Simulation summary

## Mo3VS4Se4 (Imm2, no. 44), W_Mo defect (next to 4 S and 2 Se), sublattice concentration 1/6
PBEsol+DMFT results
largest persistent d-electron local moment in the paramagnet: 0.283 μB
highest instantaneous on-site magnetic moment of the d electrons: 1.820 μB

## CoIn6Bi2 (P-62m, no. 189), (10-10) facet, 6.9 Å thin film
PBEsol+DMFT results
largest persistent d-electron local moment in the paramagnet: 0.459 μB
highest instantaneous on-site magnetic moment of the d electrons: 1.465 μB
quasi-particle mass in units of the bare band mass: 1.305

## RhAl5 (I4/mcm, no. 140), Ag_Rh defect, 25% Ag doping
PBEsol+DMFT results
largest persistent d-electron local moment in the paramagnet: 0.031 μB
highest instantaneous on-site magnetic moment of the d electrons: 1.113 μB

## MnCo2Al3 (P4/mmm), neutral Al vacancy (14-fold site), 24-atom cell
PBEsol+DMFT results
largest persistent d-electron local moment in the paramagnet: 2.454 μB
highest instantaneous on-site magnetic moment of the d electrons: 2.892 μB

## Ti3Fe4P4 (Immm)
PBEsol+DMFT results
largest persistent d-electron local moment in the paramagnet: 0.229 μB
highest instantaneous on-site magnetic moment of the d electrons: 1.683 μB

## VMoP2 (P-3m1, no. 164), (10-10) facet, 8.1 Å thin film
PBEsol+DMFT results
largest persistent d-electron local moment in the paramagnet: 0.550 μB
highest instantaneous on-site magnetic moment of the d electrons: 1.953 μB
quasi-particle mass in units of the bare band mass: 1.349

## FeIn2S4 (I-42m, no. 121)
PBEsol+DMFT results
largest persistent d-electron local moment in the paramagnet: 3.319 μB
highest instantaneous on-site magnetic moment of the d electrons: 3.398 μB

## AlB2-type CrB2 (P6/mmm, no. 191)
PBEsol+DMFT results
largest persistent d-electron local moment in the paramagnet: 1.055 μB
highest instantaneous on-site magnetic moment of the d electrons: 2.145 μB

## CoPt3Se8 (R-3m, no. 166), 2D sheet, number of layers: 2
PBEsol+DMFT results
largest persistent d-electron local moment in the paramagnet: 0.128 μB
highest instantaneous on-site magnetic moment of the d electrons: 1.318 μB
quasi-particle mass in units of the bare band mass: 1.052

## CoAg4Cu3 (P3m1), Pd substituting for Ag (next to 9 Ag and 3 Cu), 25% Pd
PBEsol+DMFT results
remark: doubtful: the result may have an error that comes from the set-up or the analysis
largest persistent d-electron local moment in the paramagnet: 1.697 μB
highest instantaneous on-site magnetic moment of the d electrons: 1.898 μB

## SrPdNiSb2 (P4/nmm, no. 129), (100) facet, 6.8 Å thin film
PBEsol+DMFT results
largest persistent d-electron local moment in the paramagnet: 0.144 μB
highest instantaneous on-site magnetic moment of the d electrons: 0.990 μB
quasi-particle mass in units of the bare band mass: 1.213

## Fe5Pt3 (Cmmm, no. 65)
PBEsol+DMFT results
largest persistent d-electron local moment in the paramagnet: 2.538 μB
highest instantaneous on-site magnetic moment of the d electrons: 2.788 μB

## CaRuAsF (P4/nmm, no. 129), (100) facet, 12.1 Å thin film
PBEsol+DMFT results
largest persistent d-electron local moment in the paramagnet: 0.174 μB
highest instantaneous on-site magnetic moment of the d electrons: 1.476 μB
quasi-particle mass in units of the bare band mass: 1.172

## Rh8Ni6SnGe (Cmmm)
PBEsol+DMFT results
largest persistent d-electron local moment in the paramagnet: 0.259 μB
highest instantaneous on-site magnetic moment of the d electrons: 1.230 μB
quasi-particle mass in units of the bare band mass: 1.489

## TaFe2Sn (Fm-3m, no. 225), Vac_Fe^{×} defect, supercell size: 32 atoms
PBEsol+DMFT results
remark: not the ground state
largest persistent d-electron local moment in the paramagnet: 0.914 μB
highest instantaneous on-site magnetic moment of the d electrons: 1.871 μB

## FeB (Cmcm, no. 63), Ag_Fe defect, sublattice concentration 1/12
PBEsol+DMFT results
largest persistent d-electron local moment in the paramagnet: 0.759 μB
highest instantaneous on-site magnetic moment of the d electrons: 1.843 μB

## Mn2SiGe (P2_1, no. 4)
PBEsol+DMFT results
largest persistent d-electron local moment in the paramagnet: 0.860 μB
highest instantaneous on-site magnetic moment of the d electrons: 2.067 μB
quasi-particle mass in units of the bare band mass: 2.042

## ZrTiSi (P4/nmm, no. 129), (100) facet, 3.8 Å thin film
PBEsol+DMFT results
largest persistent d-electron local moment in the paramagnet: 0.387 μB
highest instantaneous on-site magnetic moment of the d electrons: 1.690 μB
quasi-particle mass in units of the bare band mass: 1.200

## Mn2SnS6 (C2/m)
PBEsol+DMFT results
largest persistent d-electron local moment in the paramagnet: 3.221 μB
highest instantaneous on-site magnetic moment of the d electrons: 3.447 μB

## TaIrCo4 (F-43m, no. 216), Vac_Co^{×} defect, supercell size: 24 atoms
PBEsol+DMFT results
largest persistent d-electron local moment in the paramagnet: 0.722 μB
highest instantaneous on-site magnetic moment of the d electrons: 1.590 μB

## orthorhombic MnNiGe (Pnma, no. 62)
PBEsol+DMFT results
largest persistent d-electron local moment in the paramagnet: 3.133 μB
highest instantaneous on-site magnetic moment of the d electrons: 3.377 μB

## W3Fe4Ga (Pmmm, no. 47)
PBEsol+DMFT results
largest persistent d-electron local moment in the paramagnet: 1.707 μB
highest instantaneous on-site magnetic moment of the d electrons: 2.209 μB

## ZrVS4 (Pc, no. 7)
PBEsol+DMFT results
largest persistent d-electron local moment in the paramagnet: 1.090 μB
highest instantaneous on-site magnetic moment of the d electrons: 1.966 μB

## Ta2MnFe (Fm-3m, no. 225), (110) facet, 4.3 Å thin film
PBEsol+DMFT results
largest persistent d-electron local moment in the paramagnet: 1.167 μB
highest instantaneous on-site magnetic moment of the d electrons: 2.269 μB
quasi-particle mass in units of the bare band mass: 1.695

## Fe2Pd6Cu (Fmmm, no. 69)
PBEsol+DMFT results
largest persistent d-electron local moment in the paramagnet: 2.938 μB
highest instantaneous on-site magnetic moment of the d electrons: 3.055 μB

## Fe6Ga2B (P-62m, no. 189)
PBEsol+DMFT results
largest persistent d-electron local moment in the paramagnet: 1.702 μB
highest instantaneous on-site magnetic moment of the d electrons: 2.261 μB

## ScRh4 (I4/m, no. 87), (110) facet, 4.3 Å thin film
PBEsol+DMFT results
largest persistent d-electron local moment in the paramagnet: 0.174 μB
highest instantaneous on-site magnetic moment of the d electrons: 1.259 μB
quasi-particle mass in units of the bare band mass: 1.274

## Nb2Mn3Ir (P6_3/mmc, no. 194)
PBEsol+DMFT results
largest persistent d-electron local moment in the paramagnet: 0.387 μB
highest instantaneous on-site magnetic moment of the d electrons: 2.063 μB

## VIn3Ga (R-3m, no. 166)
PBEsol+DMFT results
largest persistent d-electron local moment in the paramagnet: 0.866 μB
highest instantaneous on-site magnetic moment of the d electrons: 2.049 μB
quasi-particle mass in units of the bare band mass: 1.639

## CoPtCu3 (Cm)
PBEsol+DMFT results
largest persistent d-electron local moment in the paramagnet: 1.298 μB
highest instantaneous on-site magnetic moment of the d electrons: 1.788 μB
quasi-particle mass in units of the bare band mass: 3.521

## Fe2Co4CGe2 (I4/mmm, no. 139), (101) facet, 4.1 Å thin film
PBEsol+DMFT results
largest persistent d-electron local moment in the paramagnet: 2.076 μB
highest instantaneous on-site magnetic moment of the d electrons: 2.452 μB

## Mg2PbMnO6 (R3, no. 146)
PBEsol+DMFT results
largest persistent d-electron local moment in the paramagnet: 2.962 μB
highest instantaneous on-site magnetic moment of the d electrons: 3.172 μB